gas-phase reaction SiMe4 + HF → SiMe3F + CH4 / transition-state theory on PBE0-D3(BJ) (remark: not checked against measurements; the barrier from the reactants' complex may be much higher) / lg(k′/s⁻¹) at 200 °C and 100 Pa coreactant partial pressure, pseudo-first-order: -12.2 / lg(k′/s⁻¹) at 300 °C and 100 Pa coreactant partial pressure, pseudo-first-order: -9.6 / lg(k′/s⁻¹) at 400 °C and 100 Pa coreactant partial pressure, pseudo-first-order: -7.7
the gas-phase reaction Ga(OEt)3 + H2S → Ga(OEt)2(SH) + EtOH / transition-state theory on ωB97M(2)//PBE0-D3(BJ) (remark: not checked against measurements; the reactants first form a complex; the barrier from the reactants' complex may be much higher) / lg(k′/s⁻¹) at 200 °C and 100 Pa coreactant partial pressure, pseudo-first-order: 3.8 / lg(k′/s⁻¹) at 300 °C and 100 Pa coreactant partial pressure, pseudo-first-order: 3.5 / lg(k′/s⁻¹) at 400 °C and 100 Pa coreactant partial pressure, pseudo-first-order: 3.4
the gas-phase reaction Nb(NEtMe)5 + NH3 → Nb(NH2)(NEtMe)4 + HNEtMe / transition-state theory on ωB97M(2)//PBE0-D3(BJ) (remark: not checked against measurements; the barrier from the reactants' complex may be much higher) / lg(k′/s⁻¹) at 200 °C and 100 Pa coreactant partial pressure, pseudo-first-order: -2.1 / lg(k′/s⁻¹) at 300 °C and 100 Pa coreactant partial pressure, pseudo-first-order: -1.4 / lg(k′/s⁻¹) at 400 °C and 100 Pa coreactant partial pressure, pseudo-first-order: -0.9
gas-phase reaction SiF4 + H2O → SiF3(OH) + HF / transition-state theory on ωB97M-V//PBE0-D3(BJ) (remark: not checked against measurements; the barrier from the reactants' complex may be much higher) / lg(k′/s⁻¹) at 200 °C and 100 Pa coreactant partial pressure, pseudo-first-order: -7.3 / lg(k′/s⁻¹) at 300 °C and 100 Pa coreactant partial pressure, pseudo-first-order: -5.4 / lg(k′/s⁻¹) at 400 °C and 100 Pa coreactant partial pressure, pseudo-first-order: -4.1
gas-phase reaction V(NMe2)4 + H2O → V(NMe2)3(OH) + HNMe2 / transition-state theory on ωB97M(2)//PBE0-D3(BJ) (remark: not checked against measurements; the barrier from the reactants' complex may be much higher) / lg(k′/s⁻¹) at 200 °C and 100 Pa coreactant partial pressure, pseudo-first-order: 0.9 / lg(k′/s⁻¹) at 300 °C and 100 Pa coreactant partial pressure, pseudo-first-order: 1.3 / lg(k′/s⁻¹) at 400 °C and 100 Pa coreactant partial pressure, pseudo-first-order: 1.5
gas-phase reaction Ru(allyl)2(CO)2 + H2 → Ru(allyl)H(CO)2 + propene / transition-state theory on ωB97M-V//PBE0-D3(BJ) (remark: not checked against measurements; oxidative addition wasn't searched) / lg(k′/s⁻¹) at 200 °C and 100 Pa coreactant partial pressure, pseudo-first-order: -7.8 / lg(k′/s⁻¹) at 300 °C and 100 Pa coreactant partial pressure, pseudo-first-order: -5.7 / lg(k′/s⁻¹) at 400 °C and 100 Pa coreactant partial pressure, pseudo-first-order: -4.2
the gas-phase reaction Pt(dmap)2 + H2O → Pt(OH)(dmap) + Hdmap, dmap: 1-dimethylamino-2-propoxo / transition-state theory on ωB97M(2)//PBE0-D3(BJ) (remark: not checked against measurements; the saddle lies below the separated products; the barrier from the reactants' complex may be much higher) / lg(k′/s⁻¹) at 200 °C and 100 Pa coreactant partial pressure, pseudo-first-order: -11.6 / lg(k′/s⁻¹) at 300 °C and 100 Pa coreactant partial pressure, pseudo-first-order: -7.8 / lg(k′/s⁻¹) at 400 °C and 100 Pa coreactant partial pressure, pseudo-first-order: -5.2
gas-phase reaction SbMe3 + H2O → SbMe2(OH) + CH4 / transition-state theory on PBE0-D3(BJ) (remark: not checked against measurements; the barrier from the reactants' complex may be much higher) / lg(k′/s⁻¹) at 200 °C and 100 Pa coreactant partial pressure, pseudo-first-order: -15.9 / lg(k′/s⁻¹) at 300 °C and 100 Pa coreactant partial pressure, pseudo-first-order: -12.6 / lg(k′/s⁻¹) at 400 °C and 100 Pa coreactant partial pressure, pseudo-first-order: -10.2